Computed values

According to HSE, the aluminum-cobalt pair (Al<sub>Si</sub>–Co<sub>i</sub>) in diamond cubic Si (Fd-3m, cubic) (charge 0, spin 1, about C3v symmetry, nucleus: Co with 1 Al at 2.42 Å and 9 Si at 2.47 to 2.77 Å, part of the defect and with the most spin) (remark: transition-metal guests' couplings missed their lab check; the orbital term is left out, and may be large) has a smallest-magnitude principal value of the ⁵⁹Co hyperfine tensor of -115 MHz, a ⁵⁹Co principal hyperfine coupling constant (second largest in magnitude) of -134 MHz, a ⁵⁹Co principal hyperfine coupling constant of largest magnitude of -134 MHz and a core spin-polarization correction to the ⁵⁹Co isotropic hyperfine parameter a<sub>iso</sub> of -228 MHz.

At the HSE level, cobalt at an interstitial site (Co<sub>i</sub>) in m-HfO<sub>2</sub> (charge +1, spin 1, about Ci symmetry, nucleus: Co with 4 O at 2.00 to 2.04 Å and 2 Hf at 2.48 Å, part of the defect and with the most spin) (remark: transition-metal guests' couplings missed their lab check; the orbital term is left out, and may be large) shows a smallest-magnitude principal value of the ⁵⁹Co hyperfine tensor of -23.9 MHz, a ⁵⁹Co principal hyperfine coupling constant (second largest in magnitude) of -116 MHz, a ⁵⁹Co principal hyperfine coupling constant of largest magnitude of -201 MHz and a core spin-polarization correction to the ⁵⁹Co isotropic hyperfine parameter a<sub>iso</sub> of -235 MHz.

According to HSE, substitutional cobalt on the gallium site (CoGa) in indium gallium zinc oxide (InGaZnO<sub>4</sub>) (P2/m, monoclinic) (Ga and Zn ordered in rows, charge +1, spin 3/2, about Cs symmetry, nucleus: Co with 5 O at 1.84 to 1.96 Å, part of the defect and with the most spin) (remark: transition-metal guests' couplings missed their lab check; the ground state is unsure; the orbital term is left out, and may be large) has a smallest-magnitude principal value of the ⁵⁹Co hyperfine tensor of 14.9 MHz, a ⁵⁹Co principal hyperfine coupling constant (second largest in magnitude) of -159 MHz, a ⁵⁹Co principal hyperfine coupling constant of largest magnitude of -274 MHz and a core spin-polarization correction to the ⁵⁹Co isotropic hyperfine parameter a<sub>iso</sub> of -213 MHz.

According to HSE, interstitial Co in wurtzite GaN (P63mc) (charge +1, spin 1, about C3v symmetry, nucleus: Co with 6 N at 2.13 to 2.41 Å and 6 Ga at 2.26 to 2.56 Å, part of the defect and with the most spin) (remark: transition-metal guests' couplings missed their lab check; the orbital term is left out, and may be large) has a smallest-magnitude principal value of the ⁵⁹Co hyperfine tensor of -136 MHz, a ⁵⁹Co principal hyperfine coupling constant (second largest in magnitude) of -136 MHz, a ⁵⁹Co principal hyperfine coupling constant of largest magnitude of -180 MHz and a core spin-polarization correction to the ⁵⁹Co isotropic hyperfine parameter a<sub>iso</sub> of -225 MHz.